{"compound": "solid B3N3H6 (SMILES B1NBNBN1)", "system": "molecular crystal, space group P43212, 4 formula units per primitive cell", "method": "r²SCAN+rVV10//rev-vdW-DF2", "remark": "the same calculation in rev-vdW-DF2 missed its lab check on differences between like compounds", "sublimation energy excluding zero-point and thermal contributions [kJ/mol]": 57.6, "heat of sublimation at 298 K [kJ/mol]": 53.0}
{"compound": "the sublimation 1/2 Ga2(C8H14BO)2(tBu)4(s) → GaBC16H32O(g) (C8H14BO has SMILES [O-]B1C2CCCC1CCC2)", "system": "molecular crystal, space group P1, 1 formula unit per primitive cell", "method": "PBE0-D4//rev-vdW-DF2", "remark": "the same calculation in rev-vdW-DF2 missed its lab check on differences between like compounds", "sublimation energy excluding zero-point and thermal contributions [kJ/mol]": 157.8, "subl. enthalpy (298 K, ΔE_static − 2RT approximation) [kJ/mol]": 152.8}
{"compound": "solid Cu(C8H14NO)2 (C8H14NO has SMILES CC([O-])=CC(C)=NC(C)C)", "system": "molecular crystal, space group C2/c, 2 formula units per primitive cell", "method": "r²SCAN-D4//rev-vdW-DF2", "remark": "the same calculation in rev-vdW-DF2 missed its lab check on differences between like compounds", "sublimation energy excluding zero-point and thermal contributions [kJ/mol]": 115.2, "heat of sublimation at 298 K [kJ/mol]": 111.3, "change in D4 dispersion energy on sublimation (static, gas minus crystal) [kJ/mol]": 75.9}
{"compound": "solid Rh(C16H27)(C2H4)2 (C16H27 has SMILES Cc1c(C(C)C)c(C(C)C)[c-](C)c1C(C)C)", "system": "molecular crystal, space group P21/c, 4 formula units per primitive cell", "method": "PBE0-D4//rev-vdW-DF2", "remark": "the same calculation in rev-vdW-DF2 missed its lab check on differences between like compounds", "sublimation energy excluding zero-point and thermal contributions [kJ/mol]": 95.9, "subl. enthalpy (298 K, ΔE_static − 2RT approximation) [kJ/mol]": 91.0, "change in D4 dispersion energy on sublimation (static, gas minus crystal) [kJ/mol]": 115.7}
{"compound": "solid Mo(C5H4tBu)2(S2)", "system": "molecular crystal, space group P21/c, 4 formula units per primitive cell", "method": "PBE0-D4//rev-vdW-DF2", "remark": "the same calculation in rev-vdW-DF2 missed its lab check on differences between like compounds", "sublimation energy excluding zero-point and thermal contributions [kJ/mol]": 129.8, "subl. enthalpy (298 K, ΔE_static − 2RT approximation) [kJ/mol]": 124.9, "change in D4 dispersion energy on sublimation (static, gas minus crystal) [kJ/mol]": 124.7}
{"compound": "solid Ti(C14H16Ge) (C14H16Ge has SMILES [CH3][Ge]([CH3])([C]1=CC=CC=C[CH-]1)[c-]1cccc1)", "system": "molecular crystal, space group Pnma, 4 formula units per primitive cell", "method": "PBE0-D4//rev-vdW-DF2", "remark": "the same calculation in rev-vdW-DF2 missed its lab check on differences between like compounds", "sublimation energy excluding zero-point and thermal contributions [kJ/mol]": 97.7, "subl. enthalpy (298 K, ΔE_static − 2RT approximation) [kJ/mol]": 92.8, "change in D4 dispersion energy on sublimation (static, gas minus crystal) [kJ/mol]": 101.7}
{"compound": "sublimation 1/2 Rh2(cod)2Cl2(s) → RhC8ClH12(g)", "system": "molecular crystal, space group P21/c, 4 formula units per primitive cell", "method": "PBE0-D4//rev-vdW-DF2", "remark": "the same calculation in rev-vdW-DF2 missed its lab check on differences between like compounds", "sublimation energy excluding zero-point and thermal contributions [kJ/mol]": 184.9, "subl. enthalpy (298 K, ΔE_static − 2RT approximation) [kJ/mol]": 179.9}
{"compound": "the sublimation 1/2 Ga2(C7H8NO)2(Me)4(s) → GaC9H14NO(g) (C7H8NO has SMILES CC([O-])c1ccccn1)", "system": "molecular crystal, space group P2/c, 2 formula units per primitive cell", "method": "PBE0-D4//rev-vdW-DF2", "remark": "the same calculation in rev-vdW-DF2 missed its lab check on differences between like compounds", "sublimation energy excluding zero-point and thermal contributions [kJ/mol]": 119.8, "subl. enthalpy (298 K, ΔE_static − 2RT approximation) [kJ/mol]": 114.9}
{"compound": "solid Al(C19H36N3)Cl2 (C19H36N3 has SMILES CC(C)N(C(=NC1CCCCC1)[N-]C1CCCCC1)C(C)C)", "system": "molecular crystal, space group C2/c, 2 formula units per primitive cell", "method": "r²SCAN+rVV10//rev-vdW-DF2", "remark": "the same calculation in rev-vdW-DF2 missed its lab check on differences between like compounds", "sublimation energy excluding zero-point and thermal contributions [kJ/mol]": 161.1, "subl. enthalpy (298 K, ΔE_static − 2RT approximation) [kJ/mol]": 156.1}
{"compound": "sublimation 1/2 In2(NMe2)4(Me)2(s) → InC5H15N2(g)", "system": "molecular crystal, space group P21/c, 4 formula units per primitive cell, hypothetical packing copied from the Ga analogue, an ordered model of a disordered crystal", "method": "r²SCAN+rVV10//rev-vdW-DF2", "remark": "the same calculation in rev-vdW-DF2 missed its lab check on differences between like compounds; the real compound may be bridged, and far less volatile", "sublimation energy excluding zero-point and thermal contributions [kJ/mol]": 163.6, "subl. enthalpy (298 K, ΔE_static − 2RT approximation) [kJ/mol]": 158.6}
{"compound": "sublimation Al2(C6H14NO)2(Me)4(s) → Al2(C6H14NO)2(Me)4(g) (C6H14NO has SMILES CNCC(C)(C)C[O-])", "system": "molecular crystal, space group P21/c, 2 formula units per primitive cell", "method": "r²SCAN+rVV10//rev-vdW-DF2", "remark": "the same calculation in rev-vdW-DF2 missed its lab check on differences between like compounds", "sublimation energy excluding zero-point and thermal contributions [kJ/mol]": 154.0, "subl. enthalpy (298 K, ΔE_static − 2RT approximation) [kJ/mol]": 149.1}
{"compound": "sublimation 1/2 Ga2(hmds)2(C7H17N2)2H2(s) → GaC13H36N3Si2(g) (C7H17N2 has SMILES CN(C)CC(C)(C)C[NH-])", "system": "molecular crystal, space group P21/c, 2 formula units per primitive cell", "method": "PBE0-D4//rev-vdW-DF2", "remark": "the same calculation in rev-vdW-DF2 missed its lab check on differences between like compounds", "sublimation energy excluding zero-point and thermal contributions [kJ/mol]": 149.2, "subl. enthalpy (298 K, ΔE_static − 2RT approximation) [kJ/mol]": 144.2}
{"compound": "solid In(Me)3", "system": "molecular crystal, space group P42/n, 8 formula units per primitive cell", "method": "r²SCAN+rVV10//rev-vdW-DF2", "remark": "the same calculation in rev-vdW-DF2 missed its lab check on differences between like compounds; the crystal has an imaginary mode", "sublimation energy excluding zero-point and thermal contributions [kJ/mol]": 80.1, "heat of sublimation at 298 K [kJ/mol]": 72.1}
{"compound": "solid Cu(C7H11N2)(C5H12Si) (C7H11N2 has SMILES CC([NH-])=CC1=NCCC1, C5H12Si has SMILES C=C[Si](C)(C)C)", "system": "molecular crystal, space group P21/c, 4 formula units per primitive cell", "method": "r²SCAN-D4//rev-vdW-DF2", "remark": "the same calculation in rev-vdW-DF2 missed its lab check on differences between like compounds", "sublimation energy excluding zero-point and thermal contributions [kJ/mol]": 105.4, "heat of sublimation at 298 K [kJ/mol]": 100.6, "change in D4 dispersion energy on sublimation (static, gas minus crystal) [kJ/mol]": 71.5}
{"compound": "solid BCl3", "system": "molecular crystal, space group P63/m, 2 formula units per primitive cell", "method": "r²SCAN-D4//rev-vdW-DF2", "remark": "the same calculation in rev-vdW-DF2 missed its lab check on differences between like compounds", "sublimation energy excluding zero-point and thermal contributions [kJ/mol]": 36.0, "heat of sublimation at 298 K [kJ/mol]": 31.1, "change in D4 dispersion energy on sublimation (static, gas minus crystal) [kJ/mol]": 21.6}
{"compound": "sublimation Ga2(NHtBu)2Cl4(s) → Ga2(NHtBu)2Cl4(g)", "system": "molecular crystal, space group P21/c, 2 formula units per primitive cell", "method": "r²SCAN-D4//rev-vdW-DF2", "remark": "the same calculation in rev-vdW-DF2 missed its lab check on differences between like compounds", "sublimation energy excluding zero-point and thermal contributions [kJ/mol]": 112.7, "heat of sublimation at 298 K [kJ/mol]": 108.8, "change in D4 dispersion energy on sublimation (static, gas minus crystal) [kJ/mol]": 68.4}
{"compound": "solid Mo(C6H9N2O)2O2 (C6H9N2O has SMILES CC(C)([O-])n1cccn1)", "system": "molecular crystal, space group Cc, 2 formula units per primitive cell", "method": "r²SCAN-D4//rev-vdW-DF2", "remark": "the same calculation in rev-vdW-DF2 missed its lab check on differences between like compounds", "sublimation energy excluding zero-point and thermal contributions [kJ/mol]": 147.6, "subl. enthalpy (298 K, ΔE_static − 2RT approximation) [kJ/mol]": 142.7, "change in D4 dispersion energy on sublimation (static, gas minus crystal) [kJ/mol]": 71.3}
{"compound": "solid C3H9B3Cl3N3 (SMILES CN1B(Cl)N(C)B(Cl)N(C)B1Cl)", "system": "molecular crystal, space group P-1, 4 formula units per primitive cell", "method": "PBE0-D4//rev-vdW-DF2", "remark": "the same calculation in rev-vdW-DF2 missed its lab check on differences between like compounds", "sublimation energy excluding zero-point and thermal contributions [kJ/mol]": 88.3, "heat of sublimation at 298 K [kJ/mol]": 83.9, "change in D4 dispersion energy on sublimation (static, gas minus crystal) [kJ/mol]": 101.3}
{"compound": "solid Zr(C11H19O4)2(OtBu)2 (C11H19O4 has SMILES CC(C)(C)OC(=O)C=C([O-])OC(C)(C)C)", "system": "molecular crystal, space group P-1, 4 formula units per primitive cell, an ordered model of a disordered crystal", "method": "r²SCAN+rVV10//rev-vdW-DF2", "remark": "the same calculation in rev-vdW-DF2 missed its lab check on differences between like compounds", "sublimation energy excluding zero-point and thermal contributions [kJ/mol]": 163.2, "subl. enthalpy (298 K, ΔE_static − 2RT approximation) [kJ/mol]": 158.3}
{"compound": "solid Ga(C14H26N3)(Et)2 (C14H26N3 has SMILES CC(C)(C)NCc1ccc(CNC(C)(C)C)[n-]1)", "system": "molecular crystal, space group P21/c, 4 formula units per primitive cell, hypothetical packing copied from the Al analogue", "method": "r²SCAN+rVV10//rev-vdW-DF2", "remark": "the same calculation in rev-vdW-DF2 missed its lab check on differences between like compounds; the molecule's bonding changes as it leaves the crystal", "sublimation energy excluding zero-point and thermal contributions [kJ/mol]": 157.7, "subl. enthalpy (298 K, ΔE_static − 2RT approximation) [kJ/mol]": 152.7}
{"compound": "solid In(iPr-guan)3", "system": "molecular crystal, space group P-1, 2 formula units per primitive cell", "method": "r²SCAN+rVV10//rev-vdW-DF2", "remark": "the same calculation in rev-vdW-DF2 missed its lab check on differences between like compounds", "sublimation energy excluding zero-point and thermal contributions [kJ/mol]": 160.5, "heat of sublimation at 298 K [kJ/mol]": 156.9}
{"compound": "sublimation Ga2(NEt2)2(tBu)2H2(s) → Ga2(NEt2)2(tBu)2H2(g)", "system": "molecular crystal, space group P21/c, 2 formula units per primitive cell", "method": "r²SCAN-D4//rev-vdW-DF2", "remark": "the same calculation in rev-vdW-DF2 missed its lab check on differences between like compounds", "sublimation energy excluding zero-point and thermal contributions [kJ/mol]": 106.2, "subl. enthalpy (298 K, ΔE_static − 2RT approximation) [kJ/mol]": 101.2, "change in D4 dispersion energy on sublimation (static, gas minus crystal) [kJ/mol]": 75.9}
{"compound": "sublimation 2 Zn(C4H7O2)2(s) → Zn2C16H28O8(g) (C4H7O2 has SMILES CC(C)C(=O)[O-])", "system": "chain structure, space group P21, 4 formula units per primitive cell", "method": "PBE0-D4//rev-vdW-DF2", "remark": "the same calculation in rev-vdW-DF2 missed its lab check on differences between like compounds; the volume may be wrong, to judge by measurements", "sublimation energy excluding zero-point and thermal contributions [kJ/mol]": 231.5, "subl. enthalpy (298 K, ΔE_static − 2RT approximation) [kJ/mol]": 226.5}
{"compound": "solid Al(C5H7O3)3 (C5H7O3 has SMILES COC(=O)C=C(C)[O-])", "system": "molecular crystal, space group P-1, 2 formula units per primitive cell", "method": "rev-vdW-DF2", "remark": "this method missed its lab check on differences between like compounds; this functional's sublimation energies depend on the pseudopotentials", "sublimation energy excluding zero-point and thermal contributions [kJ/mol]": 144.1, "heat of sublimation at 298 K [kJ/mol]": 139.2, "cohesive energy of the crystal relative to unrelaxed molecules [kJ/mol]": 150.9, "single-molecule energy change on optimisation in vacuo from the solid-state geometry [kJ/mol]": -6.8}
{"compound": "solid Ga(C3H9As)Br3 (C3H9As has SMILES C[As](C)C)", "system": "molecular crystal, space group P21/m, 2 formula units per primitive cell", "method": "r²SCAN-D4//rev-vdW-DF2", "remark": "the same calculation in rev-vdW-DF2 missed its lab check on differences between like compounds", "sublimation energy excluding zero-point and thermal contributions [kJ/mol]": 107.2, "heat of sublimation at 298 K [kJ/mol]": 102.8, "change in D4 dispersion energy on sublimation (static, gas minus crystal) [kJ/mol]": 48.6}
{"compound": "solid C2H10BN (SMILES [BH3-][NH+](C)C)", "system": "molecular crystal, space group P21/c, 4 formula units per primitive cell", "method": "PBE0-D4//rev-vdW-DF2", "remark": "the same calculation in rev-vdW-DF2 missed its lab check on differences between like compounds", "sublimation energy excluding zero-point and thermal contributions [kJ/mol]": 77.7, "heat of sublimation at 298 K [kJ/mol]": 72.3, "change in D4 dispersion energy on sublimation (static, gas minus crystal) [kJ/mol]": 35.4}
{"compound": "solid Ru(cod)(C7H5F3) (C7H5F3 has SMILES FC(F)(F)c1ccccc1)", "system": "molecular crystal, space group P212121, 4 formula units per primitive cell", "method": "r²SCAN+rVV10//rev-vdW-DF2", "remark": "the same calculation in rev-vdW-DF2 missed its lab check on differences between like compounds", "sublimation energy excluding zero-point and thermal contributions [kJ/mol]": 119.6, "subl. enthalpy (298 K, ΔE_static − 2RT approximation) [kJ/mol]": 114.7}
{"compound": "sublimation Zr2(C6H18N4Si)2(NMe2)4(s) → Zr2(C6H18N4Si)2(NMe2)4(g) (C6H18N4Si has SMILES CN(C)[Si]([N-2])(N(C)C)N(C)C)", "system": "molecular crystal, space group C2/c, 2 formula units per primitive cell", "method": "rev-vdW-DF2", "remark": "this method missed its lab check on differences between like compounds; this functional's sublimation energies depend on the pseudopotentials", "sublimation energy excluding zero-point and thermal contributions [kJ/mol]": 172.7, "heat of sublimation at 298 K [kJ/mol]": 170.3, "cohesive energy of the crystal relative to unrelaxed molecules [kJ/mol]": 178.7, "single-molecule energy change on optimisation in vacuo from the solid-state geometry [kJ/mol]": -6.0}
{"compound": "solid Co(iPr-amd)2", "system": "molecular crystal, space group C2/c, 2 formula units per primitive cell, an ordered model of a disordered crystal", "method": "r²SCAN-D4//rev-vdW-DF2", "remark": "the same calculation in rev-vdW-DF2 missed its lab check on differences between like compounds", "sublimation energy excluding zero-point and thermal contributions [kJ/mol]": 108.6, "heat of sublimation at 298 K [kJ/mol]": 104.6, "change in D4 dispersion energy on sublimation (static, gas minus crystal) [kJ/mol]": 77.3}
{"compound": "solid Co(C8H12P)(C8H12) (C8H12P has SMILES Cc1[p-]c(C)c(C)c1C, C8H12 has SMILES CC1=C(C)C(C)=C1C)", "system": "molecular crystal, space group P21/c, 4 formula units per primitive cell", "method": "r²SCAN+rVV10//rev-vdW-DF2", "remark": "the same calculation in rev-vdW-DF2 missed its lab check on differences between like compounds", "sublimation energy excluding zero-point and thermal contributions [kJ/mol]": 114.2, "subl. enthalpy (298 K, ΔE_static − 2RT approximation) [kJ/mol]": 109.2}
{"compound": "sublimation 1/2 Ga2(C2H4S2)2(Me)2(s) → GaC3H7S2(g) (C2H4S2 has SMILES [S-]CC[S-])", "system": "molecular crystal, space group P-1, 1 formula unit per primitive cell", "method": "r²SCAN+rVV10//rev-vdW-DF2", "remark": "the same calculation in rev-vdW-DF2 missed its lab check on differences between like compounds; a free molecule has an imaginary mode", "sublimation energy excluding zero-point and thermal contributions [kJ/mol]": 136.9, "heat of sublimation at 298 K [kJ/mol]": 131.3}
{"compound": "sublimation 1/2 Al2(NHtBu)2Cl4(s) → AlC4Cl2H10N(g)", "system": "molecular crystal, space group P21/c, 2 formula units per primitive cell, hypothetical packing copied from the Ga analogue", "method": "r²SCAN-D4//rev-vdW-DF2", "remark": "the same calculation in rev-vdW-DF2 missed its lab check on differences between like compounds", "sublimation energy excluding zero-point and thermal contributions [kJ/mol]": 200.0, "heat of sublimation at 298 K [kJ/mol]": 193.9}